Task: estimate the PBEsol+DMFT result for the (11-20) surface plane of NiCoMo in P3m1 (3.9 Å slab).
Answer: largest screened d-shell local moment in the paramagnetic phase 0.851 μB, largest equal-time local magnetic moment of any d shell 1.823 μB and quasi-particle mass in units of the bare band mass 2.083

Task: estimate the PBEsol+DMFT result for AlNiCuTi in F-43m.
Answer: largest screened d-shell local moment in the paramagnetic phase 0.106 μB, largest equal-time local magnetic moment of any d shell 1.636 μB and quasi-particle mass in units of the bare band mass 1.199

Task: estimate the PBEsol+DMFT result for MoV6Si in Pm-3.
Answer: largest screened d-shell local moment in the paramagnetic phase 0.166 μB, largest equal-time local magnetic moment of any d shell 1.869 μB and quasi-particle mass in units of the bare band mass 1.245

Task: estimate the PBEsol+DMFT result for a Pt atom occupying a Rh lattice site (PtRh) (site 1 of 2) in Al2CoRh2CrTi2 in P-4m2 (on 1 of 8 sublattice sites).
Answer: largest screened d-shell local moment in the paramagnetic phase 2.040 μB and largest equal-time local magnetic moment of any d shell 2.700 μB

Task: estimate the PBEsol+DMFT result for the (10-10) surface of Sc6MnAs2 in P-62m (12.5 Å film).
Answer: largest screened d-shell local moment in the paramagnetic phase 0.285 μB, largest equal-time local magnetic moment of any d shell 2.103 μB and quasi-particle mass in units of the bare band mass 1.049

Task: estimate the PBEsol+DMFT result for a Pd atom occupying a Si lattice site (PdSi) (site 1 of 4) in 8H-silicon carbide in P63mc (x_Pd = 12.5%).
Answer: largest screened d-shell local moment in the paramagnetic phase 0.023 μB and largest equal-time local magnetic moment of any d shell 1.009 μB

Q: What does PBEsol+DMFT give for a (100) film of CaCo2P2 (about 8 Å thick (on the ordered crystal's own axes), with Sr for the outermost Ca)?
A: The largest screened d-shell local moment in the paramagnetic phase is 0.284 μB, the largest equal-time local magnetic moment of any d shell is 1.417 μB and the quasi-particle mass in units of the bare band mass is 1.375.

Task: estimate the PBEsol+DMFT result for a Ni atom occupying a Si lattice site (NiSi) (site 3 of 3) in HP2-silicon disulfide (on 1 of 12 sublattice sites).
Answer: largest screened d-shell local moment in the paramagnetic phase 0.000 μB and largest equal-time local magnetic moment of any d shell 0.955 μB